DFT results

SrAg(SO$_4$)$_2$ in P-1 by r2SCAN -> C$_{24}$ -1.1 GPa, C$_{25}$ -3.9 GPa, C$_{26}$ 1.1 GPa, C$_{34}$ -14.6 GPa, C$_{35}$ -1.7 GPa, C$_{36}$ 1.3 GPa
Cs$_2$Cu$_3$CoF$_{10}$ in P-1 by r2SCAN+U -> magnetization M 0.00 μ_B/atom
LaSc$_2$MgCu$_4$ in R-3m by r2SCAN -> formation enthalpy -0.14 eV/atom
Pt5CdGe in P4/mmm by r2SCAN -> calculated bandgap energy 0.00 eV
Yb$_2$TeO$_6$ in P321 by r2SCAN -> minimum Te–O interatomic distance 1.92 Å, minimum Yb–O interatomic distance 2.17 Å
Fr2AgAlI6 in Fm-3m by r2SCAN shifted to the HSE06 gap with spin–orbit coupling -> optical absorption coefficient for vertical transitions at a wavelength of 589 nm 4.0 per μm, ideal solar cell efficiency η (thickness L = 0.5 μm, direct absorption) 12.8 %
CaLaAgFeO$_6$ in Pc by HSE06 -> calculated bandgap energy 1.63 eV
WFe$_2$B in Cmcm by r2SCAN (remark: metallic, and in good metals electrons carry most of the heat) -> ratio of bulk modulus to shear modulus 1.64, longitudinal acoustic velocity 6.27 km/s, transverse elastic wave velocity v$_t$ 3.64 km/s, average sound speed v$_{avg}$ 4.04 km/s, Debye temperature 546 K, minimum lattice thermal conductivity κ$_{min}$ 1.6 W/m-K
NbWMoCr in F-43m by r2SCAN -> ħω_p 6.52 eV, r.m.s. Fermi speed 6.53 ×10⁵ m/s, product of electrical resistivity ρ and carrier mean free path λ 8.03 ×10⁻¹⁶ Ω m², transport spin polarization P$_t$ -3 %
CsSbS$_2$ in P2$_1$/c by r2SCAN+rVV10 -> avg. Bader vol. (Cs) 37.4 Å3, avg. Bader vol. (Sb) 25.4 Å3, avg. Bader vol. (S) 32.8 Å3
SrPd$_3$Te in I4mm by r2SCAN -> abs. cross section per particle volume (small sphere in water, 400–700 nm) 21 μm²/μm³, abs. cross section per particle volume (small sphere in water, 700–1350 nm) 7.4 μm²/μm³
V$_{12}$PtSi$_3$ in Pmmm by r2SCAN -> width of the hyperbolic frequency range 0.00 eV, absorptive part ε$_2$ of the interband dielectric function averaged from 800 to 2500 nm 60
LaAu$_5$Al$_2$ in Immm by r2SCAN -> formation enthalpy -0.57 eV/atom
Na$_2$BiPuS$_4$ in P2/m by r2SCAN shifted to the HSE06 gap -> refractive index extrapolated to infinite wavelength 2.44, ion-clamped dielectric constant 5.95, real part of the complex refractive index at 589 nm 2.58, static electronic birefringence 0.210, birefringence at 589 nm 0.268, photon energy at which the direct absorption coefficient reaches 1 μm⁻¹ 2.84 eV
K$_3$Li$_3$MgBr$_8$ in R-3m by r2SCAN+rVV10 shifted to the HSE06 gap -> ordinary-ray index of refraction at a wavelength of 589 nm 1.74, refractive index along the c axis at 589 nm 1.75
RhF$_4$ in P2$_1$/c by r2SCAN+rVV10 -> average partial charge on rhodium by Bader partitioning 2.01 e, average partial charge on fluorine by Bader partitioning -0.50 e